First-principles data

La2Hf3 (Cmcm, no. 63) | DFT-r2SCAN | shear modulus 24 GPa | Young's modulus 59 GPa
CdAlSbS (R3m) | r2SCAN+rVV10 | shear modulus 24 GPa | Young's modulus 64 GPa
TlIn7N8 (P3m1, no. 156) | r2SCAN+rVV10 | shear modulus 53 GPa | Young's modulus 141 GPa
Na2Zn11S12 (P-3m1, no. 164) | r2SCAN+rVV10 | shear modulus 32 GPa | Young's modulus 82 GPa
SrSi8As3 (C2/m, no. 12) | DFT-r2SCAN | shear modulus 25 GPa | Young's modulus 65 GPa
Ag2MgSnSe4 (I-4, no. 82) | r2SCAN+rVV10 | shear modulus 12 GPa | Young's modulus 32 GPa
PdSiO3 (R-3, no. 148) | DFT-r2SCAN | shear modulus 36 GPa | Young's modulus 96 GPa
TaNi2Pd (P4/nmm, no. 129) | DFT-r2SCAN | shear modulus 94 GPa | Young's modulus 249 GPa
Cs3Pt6Ge4Si2 (Fmmm, no. 69) | DFT-r2SCAN | shear modulus 18 GPa | Young's modulus 46 GPa
Sc3TaC3 (P21/m, no. 11) | r2SCAN+rVV10 | shear modulus 115 GPa | Young's modulus 276 GPa
G-phase Sc6Ni16Ge7 | DFT-r2SCAN | shear modulus 77 GPa | Young's modulus 199 GPa
WSi (P4/nmm) | DFT-r2SCAN | shear modulus 182 GPa | Young's modulus 442 GPa
CoTi2S4 (P-3m1, no. 164) | DFT-r2SCAN | shear modulus 44 GPa | Young's modulus 110 GPa
MnPt4 (I4/m, no. 87) | DFT-r2SCAN | shear modulus 74 GPa | Young's modulus 199 GPa
Be4AsPI2 (I-42m, no. 121) | r2SCAN+rVV10 | shear modulus 40 GPa | Young's modulus 97 GPa
CoCuZn2Sb2 (I-42d, no. 122) | r2SCAN+rVV10 | shear modulus 37 GPa | Young's modulus 99 GPa
PdSbO4 (I41md, no. 109) | DFT-r2SCAN | shear modulus 67 GPa | Young's modulus 179 GPa
TaPt5Zn (P4/mmm) | DFT-PBEsol | shear modulus 103 GPa | Young's modulus 268 GPa
Hf2TaW3 (P-3m1, no. 164) | DFT-r2SCAN | shear modulus 67 GPa | Young's modulus 181 GPa
Ti7N9 (P4/mmm, no. 123) | DFT-r2SCAN | shear modulus 125 GPa | Young's modulus 318 GPa
Cu2FeS3 (Pnma) | DFT-r2SCAN | shear modulus 24 GPa | Young's modulus 64 GPa
WCo3Ni2 (P-62m, no. 189) | DFT-r2SCAN | shear modulus 106 GPa | Young's modulus 278 GPa
KAgMgSnO4 (P21/c, no. 14) | r2SCAN+rVV10 | shear modulus 43 GPa | Young's modulus 114 GPa
Zr3Ir4Si4 (Immm) | DFT-r2SCAN | shear modulus 111 GPa | Young's modulus 285 GPa